TaZrHfSe6 (#8) | HSE06+D3(BJ) | computed energy gap 0.00 eV
PbSnPd4Sc4 (#83) | HSEsol+SOC | computed energy gap 0.00 eV
1T-TiS2 | hybrid DFT (HSE06) | computed energy gap 0.55 eV [observed: optical gap = 0.7 eV (C6, 298 K, Ti1+xS2, x near 0)]
PtSrSb (#187), (11-20) slab, t_film = 9.0 Å | DFT (LDA) | computed energy gap 0.00 eV
Cu3AuPd2 (#123), (110) slab, t_film = 6.4 Å | HSE12s | computed energy gap 0.00 eV
Nb8Co (I4/mmm), (100) surface, 14.4 Å film | hybrid DFT (HSE06) | computed energy gap 0.00 eV
Mg3CdS4 (P-43m) | DFT (LDA) | computed energy gap 2.44 eV
Sc4CS3 (#139), (100) slab, t_film = 7.6 Å | hybrid DFT (HSE06) | computed energy gap 0.00 eV
TaTiO4 (#13), (001) slab, t_film = 5.0 Å | hybrid DFT (HSE06) | computed energy gap 0.72 eV
GaTi3N (#127), (101) slab, t_film = 13.5 Å | DFT (r2SCAN) | computed energy gap 0.00 eV
CrKTe2 (#166) | WC | computed energy gap 0.33 eV
FeTi2O5 (Cmcm), (001) surface, 5.0 Å film | HLE16 | computed energy gap 0.43 eV
PdSrSi3 (#107) | HSEsol | computed energy gap 0.00 eV
NbHf2TiC4 (#160), (11-20) slab, t_film = 6.4 Å | HSEsol | computed energy gap 0.00 eV
K2CsCl3 (#71), (010) slab, t_film = 13.1 Å | vdW-DF-C09 | computed energy gap 5.06 eV
InSc2S (#160), (11-20) slab, t_film = 8.8 Å | DFT (r2SCAN) | computed energy gap 0.00 eV
NbTa5 (#166) | hybrid DFT (HSE06) | computed energy gap 0.00 eV
ScCs3F6 (#225) | hybrid DFT (HSE06) | computed energy gap 8.25 eV
SnBaS3 (#62), (001) slab, t_film = 14.5 Å | hybrid DFT (HSE06) | computed energy gap 1.94 eV
ReTa2S5Se (#8), 2D slab, 2 monolayers | HISS+SOC | computed energy gap 0.00 eV
CoVSi (#186) | hybrid DFT (HSE06) | computed energy gap 0.00 eV
MgCa2O3 (#71), (001) slab, t_film = 14.6 Å | hybrid DFT (HSE06) | computed energy gap 3.11 eV
Cu4Pt, film with its surfaces parallel to the (001) planes, thickness ≈ 7 Å, Ag substituted for the outermost Cu | hybrid DFT (HSE06) | computed energy gap 0.00 eV
Zr2PdCo3Si4 (#21) | DFT (PBEsol) | computed energy gap 0.00 eV